Simulation summary

Task: estimate the r2SCAN on r2SCAN+rVV10 geometries result for the reaction Si-H + HCl → Si-Cl + H2 of one molecule with one Si-H bond in hydrogenated a-Si containing 10 atomic percent hydrogen (represented by H12Si108) (one 1.5 Å bond picked to give a low product, attacked Si with 1 H + 3 Si and leaving H with 1 Si) (remark: barely checked against measurements; a learned potential made the glass; probably about 0.2 eV too low, to judge by coupled cluster on molecules).
Answer: activation energy Ea from the lowest-energy pre-reaction state at the bond 0.88 eV

Q: What does r2SCAN+rVV10 give for the reaction SiH3* → SiH2* + H* (decomposition of an adsorbed fragment; the group's H moves to a surface Si atom that is three or more bonds from its site, and its Si atom bonds to a surface Si atom that is two bonds from its site) at the two atoms of one dimer (Si-SiH3 and Si-H) on otherwise clean Si(001)-2×1 with its in-plane lattice constant strained by −3.0% (2.22 nm² surface cell) (remark: this method missed its lab check on barriers; a state with two lone dangling bonds may have a lower, spin-polarized form)?
A: The reaction barrier is 1.02 eV and the activation energy for the back reaction is 1.64 eV.

Q: What does HSE06-D3(BJ)//r2SCAN+rVV10 give for the reaction CH3* + H* → CH4(g) (recombinative desorption) at an adatom and the nearest rest atom (N-CH3 and In-H) on otherwise hydrogen-terminated InN(0001) 2×2 surface with nitrogen adatoms (1.30 nm² surface cell) (remark: r2SCAN+rVV10 missed its lab check on barriers; a lower path may exist)?
A: The reaction barrier is 4.28 eV and the reverse activation barrier measured from the adsorbed final state is 2.83 eV.

Task: estimate the HSE06-D3(BJ)//r2SCAN+rVV10 result for the etch step (*Ge)3Ge(OH) + H2O(g) + H2O(g) → (*Ge)2Ge(OH)2 + *GeH + H2O(g) (H2O breaking the Ge-Ge back bond, with a second H2O as the proton's relay) on (111)-oriented germanium in which every top surface atom carries one H atom (1.25 nm² surface cell) (remark: r2SCAN+rVV10 missed its lab check on barriers).
Answer: intrinsic activation barrier (referenced to the adsorbed reactants) 2.88 eV, transition-state energy relative to the separated reactants 2.01 eV and E(TS) − E(adsorbed products) 1.49 eV

Task: estimate the rev-vdW-DF2//r2SCAN+rVV10 result for the ligand transfer F* + AlCl(CH3)2 → Cl* + AlF(CH3)2, which hands Cl to a top Sc atom (originally bonded to 6 F) on ScF3(100) surface at a six-coordinate site (1.62 nm² surface cell) (remark: r2SCAN+rVV10 missed its lab check on barriers; a higher saddle may lie on the way; a lower path may exist).
Answer: ΔE‡ relative to the adsorbed state 0.58 eV, transition-state energy relative to the separated reactants -1.35 eV, reverse reaction barrier with the products still adsorbed 0.92 eV and max_(i<j) (Ej − Ei) along the reaction path, including desorption 2.16 eV

Q: What does rev-vdW-DF2//r2SCAN+rVV10 give for the etch step (*O)2SiF2 + Cl2(g) → (*O)SiClF2 + *OCl (Cl2 breaking the Si-O back bond) on am-SiO2 with 4.1 F per nm² of surface (one Si at the site coordinated before the step to F at 1.56 and 1.58 Å and O at 1.60 and 1.61 Å, 1.45 nm² simulation cell) (remark: r2SCAN+rVV10 missed its lab check on barriers; a lower path may exist; one patch of a glass that a learned potential made; one site of one small amorphous model; the surface is metastable, as it has a lower form)?
A: The ΔE‡ relative to the adsorbed state is 2.66 eV, the transition-state energy relative to the separated reactants is 2.36 eV, the energy barrier for the back reaction is 1.06 eV and the overall activation barrier (maximum energy increase from any state to a subsequent one) is 2.66 eV.

Q: What does RPBE//r2SCAN+rVV10 give for the etch step (*C)2(*CH)CH → the surface without it + CH2(g) (CH2 leaving, with its neighbour's H) on diamond(100)-(2×1), with one H on each dimer atom (1.01 nm² cell) (remark: r2SCAN+rVV10 missed its lab check on barriers; a spin crossing wasn't calculated; for the first to leave a perfect terrace; its electronic state is in doubt; no saddle was found; other bonds change too)?
A: The activation energy Ea is 9.73 eV.

Task: estimate the r2SCAN+rVV10 result for the reaction Si-N + HBr → Si-Br + H-N of one molecule with one Si-N bond in amorphous Si40O40N18C10H14 cell representing SiOCN with 11 at.% H (for the bond that gave the lowest TS in the search) (remark: barely checked against measurements; the glass is a bond-switching model; probably about 0.2 eV too low, to judge by coupled cluster on molecules; the attacked bond doesn't fully break).
Answer: activation energy Ea from the lowest-energy pre-reaction state at the bond 0.52 eV